| Formula | Symmetry | Method | Remark | Electron effective mass [m0] |
|---|---|---|---|---|
| BaPdBi2O6 | R3, rhombohedral | PBEsol | - | 1.59 |
| Ba2ZrTiS6 | Fm-3m, cubic | r2SCAN | doubtful: the gap is so narrow that the bands may be inverted | 0.25 |